Calculated properties

ZB indium phosphide, N on the P site adjacent to a P vacancy defect, charge +3, Cs symmetry / RPBE at r2SCAN's lattice / bond length N-In (the shortest at the defect, 64-site cell, one k-point) 2.169 Å